Within r2SCAN on HSE06 geometries, B at the Si position (B_{Si}) in β-Si₃N₄ (charge 0, spin 1/2, about Cs symmetry, nucleus: Si with 4 N at 1.73 to 1.75 Å, 4.13 Å from the atom with the most spin, mean of 2 alike) (remark: the isotropic part lacks core polarization) is found to have an A_iso(²⁹Si) of 1.75 MHz and an anisotropic HF interaction constant b for ²⁹Si (defined by A∥ = a + 2b) of -0.19 MHz.
A Ta interstitial (Taᵢ) in diamond cubic Si (#227) (charge +1, spin 1, about C3v symmetry, nucleus: Si with 4 Si at 2.33 to 2.44 Å and 1 Ta at 2.49 Å, 2.49 Å from the atom with the most spin, mean of 3 alike) was studied in DD-PBE0 on HSE06 geometries (remark: the ground state is unsure; sensitive to the k-mesh; the isotropic part lacks core polarization), where its A_iso(²⁹Si) equals 3.26 MHz and its anisotropic HF interaction constant b for ²⁹Si (defined by A∥ = a + 2b) equals 0.84 MHz.
Zn at the Si position (Zn_{Si}) in alpha-quartz SiO₂ (charge -1, spin 1/2, about C2 symmetry, nucleus: Si with 4 O at 1.58 to 1.63 Å, 1.58 Å from the atom with the most spin, mean of 2 alike) was studied in HSE (remark: the isotropic part lacks core polarization), where its A_iso(²⁹Si) equals 11.0 MHz and its anisotropic HF interaction constant b for ²⁹Si (defined by A∥ = a + 2b) equals -0.70 MHz.
Within r2SCAN on HSE06 geometries, a vacancy–N defect pair (V_{Si}–N_{C}) in 4H-SiC (4H polytype, charge -1, spin 1, on the hexagonal site of C and the quasi-cubic site of Si, about Cs symmetry, nucleus: Si with 4 C at 1.84 to 1.90 Å, 1.84 Å from the atom with the most spin, mean of 2 alike) (remark: the isotropic part lacks core polarization) is found to have an A_iso(²⁹Si) of 10.8 MHz and an anisotropic HF interaction constant b for ²⁹Si (defined by A∥ = a + 2b) of -0.72 MHz.